First-principles data

Within r2SCAN meta-GGA, a Zn atom (bonded to 4 O; 3.65 Å from the defect) at an O vacancy holding one H (charge -1; as H on metal; the missing O was bonded to 2 In and 2 Zn; nearest metals In at 2.2 Å, In at 2.3 Å, Zn at 2.4 Å, Ga at 2.9 Å and Zn at 3.0 Å) in non-crystalline In–Ga–Zn oxide with [In]:[Ga]:[Zn] = 2:1:3 (remark: such values missed their lab check; a learned potential made the glass; it may ionize in a larger cell; metals trap two of the electrons, and in HSE06 such forms are almost never as stable as charge +1) is found to have a quadrupole coupling C_Q of ⁶⁷Zn of 30.8 MHz and a field-gradient asymmetry η of 0.09.
Within HSE06 on r2SCAN geometries, a Zn atom (with a share of the trapped electrons; neighbours O at 2.02, 2.06 and 2.09 Å; nearest metal Ga at 2.52 Å; 1.53 Å from the defect) at an O vacancy (charge 0; the missing O was bonded to 2 Ga and 1 Zn; nearest metals Zn at 1.5 Å, Ga at 1.6 Å, Ga at 2.5 Å, Zn at 3.0 Å and Ga at 3.3 Å) in amorphous Ga-Zn oxide (Ga:Zn = 1:1) (remark: such values missed their lab check; a learned potential made the glass) is found to have a quadrupole coupling C_Q of ⁶⁷Zn of -16.5 MHz and a field-gradient asymmetry η of 0.41.
A Zn atom (bonded to 5 O; 3.52 Å from the defect) at interstitial H (charge +1; as a hydroxyl; nearest metals Zn at 2.4 Å, Zn at 2.5 Å, Zn at 2.6 Å, Zn at 2.8 Å and Zn at 2.8 Å) in amorphous GaZnO_x (Ga/Zn = 1/5) was studied in HSE06 on r2SCAN geometries (remark: such values missed their lab check; a learned potential made the glass), where its quadrupole coupling C_Q of ⁶⁷Zn equals -12.1 MHz.
A Zn atom (bonded to 4 O; 3.36 Å from the defect) at interstitial H (charge +1; as a hydroxyl; nearest metals Ga at 2.4 Å, Ga at 2.4 Å, Ga at 2.8 Å, Ga at 3.0 Å and Ga at 3.1 Å) in amorphous GaZnO_x (Ga/Zn = 5/1) was studied in LAK on r2SCAN geometries (remark: such values missed their lab check; a learned potential made the glass), where its quadrupole coupling C_Q of ⁶⁷Zn equals -16.9 MHz.